Calculated properties

r2SCAN ΔSCF on r2SCAN+rVV10 geometries run on pristine RuAl(110), N atom (bonded to 2 Ru and Al of the surface) of reacted NO (split into N (on Al and Ru) and O (on Al and Ru)), adsorbed at an areal density of 1.00/nm² (remark: not checked against measurements; other products may be lower) finished: ΔE_B(N 1s) relative to N bound to 3 H in NH₃(g), with the adsorbate-free work function φ added to the Fermi-referenced E_B = -3.90 eV, initial-state N 1s CLS vs N bonded to 3 H in NH₃(g), after adding Φ of the adsorbate-free surface = 2.10 eV, final-state (FS) term of the N 1s CLS (ref. N bound to 3 H in NH₃ gas, adsorbate-free surface WF added) = -6.00 eV
HSE06 run on diamond cubic Si, interstitial N atom (Nᵢ), charge 0, spin 1/2, about Cs symmetry, nucleus: Si with 1 N at 1.73 Å and 3 Si at 2.29 to 2.65 Å, with the most spin (remark: the isotropic part lacks core polarization) finished: Si-29 contact hyperfine constant = -171 MHz, anisotropic HF interaction constant b for ²⁹Si (defined by A∥ = a + 2b) = -49.0 MHz
PBEsol run on hexagonal La₂O₃, Si hopping between interstitial positions, path: the lowest for long-range travel within one plane, charge 0 (remark: a rival form or path lies close; not checked against measurements) finished: ΔP_min, lowest principal value of the transition-state elastic dipole tensor less the orientational average of the ground-state one (P > 0 for expansion) = -7.2 eV, intermediate principal component of the activation elastic dipole, saddle point minus orientation-averaged ground state (positive if it expands the crystal) = 1.4 eV, max. principal value of the migration dipole tensor, transition state minus orientational average of the ground state (> 0 for expansion) = 11.3 eV
HSE06 on r2SCAN geometries run on amorphous In-Ga-Zn oxide (In:Ga:Zn = 1:3:6), In atom (bonded to 5 O; 3.85 Å from the defect) at an O vacancy (charge +2; the missing O was bonded to 1 Ga and 3 Zn; nearest metals Zn at 2.2 Å, Ga at 2.5 Å, Zn at 2.6 Å, Zn at 2.7 Å and Zn at 3.4 Å) (remark: such values missed their lab check, which had only other elements; a learned potential made the glass; the sign means little, as η is near 1) finished: quadrupole coupling constant C_Q of ¹¹⁵In = 209 MHz
rev-vdW-DF2 run on reaction Co(tmeda)Cl2* → Co(CH3N(CH3)CH2CHN(CH3)CH3)Cl2* + H* on Al/Co-terminated CoAl(110), tmeda: tetramethylethylenediamine (remark: this method missed its lab check) finished: reaction barrier measured from the adsorbed reactant = 1.64 eV, transition-state energy referenced to the vapour-phase reactant = -0.41 eV
ωB97M-V/SMD//B3LYP-D4 run on aqueous cleavage of the As-O bond of As(OH)2-OAs(OH)2 (a cluster model of the native oxide of a III-V compound of As) by water, neat H₂O, associative path, 3 added explicit H₂O (remark: this method missed its lab check; no saddle was found, so a constrained structure stands in for it) finished: electronic energy ΔE of the second TS (rupture of the As–O bond) measured from the separated reactants = 38.6 kJ mol⁻¹
LC-ωPBE-D3(BJ)/SMD//B3LYP-D4 run on Si-N bond breaking by HF(aq) together with H₃O⁺(aq) in a cluster model of polysilazane or H-rich silicon nitride (SiH₂(NH₂)-NHSiH₃), 3 more waters included explicitly, 1 mol dm⁻³ etchant with its components already associated, proceeds associatively (remark: this method missed its lab check; probably overstates the barrier, as another protonated group would leave first; ωB97M-V's Si-N barriers are far below those from measured etch rates) finished: Gibbs free energy of activation ΔG‡ at 25 °C for the greatest climb from the reactants or any previously reached minimum = 22.7 kJ mol⁻¹, lg(k/s⁻¹) per bond from Eyring theory at 25 °C and c(preassociated etchant) = 1 mol/L = 8.8
optB88-vdW//r2SCAN+rVV10 run on amorphous Al₂O₃ surface with an OH density of 7.2 nm⁻², reaction Si3H8 → SiH(SiH3)2* + H*, in-plane cell area 1.11 nm² (remark: r2SCAN+rVV10 missed its lab check on barriers; a higher saddle may lie on the way; one patch of a glass that a learned potential made; the slab has a lower form) finished: saddle-point energy relative to the isolated reactants = 0.62 eV
r²SCAN run on amorphous In-Ga-Zn-O (In:Ga:Zn = 4:1:1), In atom (bonded to 6 O; 3.44 Å from the defect) at interstitial H (charge -1; as a hydroxyl; nearest metals Zn at 2.3 Å, Ga at 2.5 Å, In at 2.5 Å, Zn at 2.7 Å and Ga at 2.8 Å) (remark: such values missed their lab check, which had only other elements; a learned potential made the glass; it may ionize in a larger cell; metals trap two of the electrons, and in HSE06 such forms are almost never as stable as charge +1; the sign means little, as η is near 1) finished: quadrupole coupling constant C_Q of ¹¹⁵In = -212 MHz, η (EFG) = 0.99
r2SCAN ΔSCF on r2SCAN+rVV10 geometries run on HfO₂(1̄11) (monoclinic, clean surface), surface O atom (bonded to 2 Hf, and to Hf of the adsorbate; level with the adsorbate-free surface's top heavy atom) beside the adsorbed product of the step Hf(NMe2)4 → Hf(NMe2)3* + NMe2*, adsorbed at an areal density of 0.76/nm² (remark: its lab check passed, but had no case like this; the product may have lower forms) finished: O 1s binding energy (referenced to the vacuum level of the adsorbate-free surface, calibrated to one measured line) = 535.32 eV, O 1s BE shift from the substrate signal = -0.17 eV, initial-state component of the O 1s binding energy shift with respect to the substrate line = -0.29 eV, relaxation contribution to the O 1s chemical shift with respect to the substrate peak = 0.12 eV
PBEsol + Boltzmann transport run on YNi4B (space group P6/mmm) (remark: the same calculation in r2SCAN missed its lab check) finished: phonon-limited electrical resistivity along a at 673 K = 70.9 micro-ohm cm, ρ_ph along the c axis at 673 K = 24.6 micro-ohm cm, directionally averaged electron-phonon resistivity at 673 K = 43.6 micro-ohm cm
r2SCAN+rVV10//rev-vdW-DF2 run on the reaction CH3C* → CH3* + C* on Si/Ti-terminated C54-TiSi2(131) (axes a < b < c) (remark: the same calculation in rev-vdW-DF2 missed its lab check; the surface itself rearranges) finished: reaction barrier measured from the adsorbed reactant = 1.44 eV